DFT results

Formula & Space group & System & Theory & Result \\
\hline
palladium thiophosphate (Pd$_{3}$P$_{2}$S$_{8}$) & P$\bar{3}$m1, No. 164 & 600 K & r²SCAN+rVV10 & 50% quantile of the κ$_{L}$-weighted phonon frequency distribution for a 100 nm grain size 38 cm⁻¹; 90% quantile of the κ$_{L}$-weighted phonon frequency distribution for a 100 nm grain size 216 cm⁻¹ \\
niobium gallium carbide MAX phase & - & 600 K & r2SCAN & upper cut-off frequency enclosing 50% of the integrated spectral thermal conductivity κ(ω) 84 cm⁻¹; upper cut-off frequency enclosing 90% of the integrated spectral thermal conductivity κ(ω) 213 cm⁻¹ \\
Ba$_{2}$NiFe$_{10}$Sn$_{2}$O$_{22}$ & P$\bar{3}$m1, No. 164 & 300 K & r²SCAN+U & lattice contribution to the thermal conductivity parallel to a 5.0 W m⁻¹ K⁻¹; lattice thermal conductivity along the b axis 5.0 W m⁻¹ K⁻¹; lattice thermal conductivity along the c axis 3.0 W m⁻¹ K⁻¹ \\
BaPr2CuO5 & P4/mbm & at 600 K & r2SCAN & upper cut-off frequency enclosing 50% of the integrated spectral thermal conductivity κ(ω) 62 cm⁻¹; upper cut-off frequency enclosing 90% of the integrated spectral thermal conductivity κ(ω) 346 cm⁻¹ \\